First-principles data

* A-type Ce2O3: revPBE magnetic moment 0.4 μB per atom